Crystal; Symmetry; Functional; N(E) within ~0.2 eV of EF [states/eV per atom]; Mean magnitude of the group velocity on the Fermi surface [10⁵ m/s]
delta-TiH2; Fm-3m; PW91; 0.586; 1.922